Computed values

With HSE06, we obtain for NiPtTiZn (I-4m2, No. 119) (-0.75% uniaxial deformation along [100]) (remark: doubtful: the average over energy may be far from the value at the Fermi level itself, and can even change the other way) a density of states N(E) averaged over approximately EF ± 0.2 eV of 0.104 states/eV per atom.
With r²SCAN, we obtain for AlGaN4Sc2 (P4/mmm, No. 123) an electron effective mass m* of 0.31 m_0.
With PBEsol, we obtain for AsCaGaO (P6_3mc, No. 186) (using the CaAlAsO cell parameters) a static k value of 14.2.
With r2SCAN+D3(BJ), we obtain for PtSeTe (P-3m1, No. 164) a lattice parameter a of 3.903 Å, a lattice constant c of 10.22 Å, a theoretical density of 9.889 g cm⁻³, a mean nearest-neighbour distance of 2.613 Å, a minimum first-shell distance around Te of 2.666 Å and a longest Te bond length in the first coordination shell of 2.666 Å.
Calculations on ordered In0.75Al0.25N (Pm, No. 6) with BEEF-vdW yield a theoretical band gap of 0.32 eV.
Calculations on FeTa5 (P4/mmm, No. 123) (biaxially strained by -1.2% in the (100) plane) with EAM (force field) (remark: without LO-TO splitting) yield a maximum zone-center phonon frequency (no LO-TO splitting) of 203 cm^-1.
Calculations on AlSeZr (P4/nmm, No. 129) with PBEsol (remark: without LO-TO splitting) yield a maximum zone-center phonon frequency (no LO-TO splitting) of 386 cm^-1.
With r²SCAN, we obtain for Mg2CdZn2O5 (I-4m2) a theoretical band gap of 1.56 eV.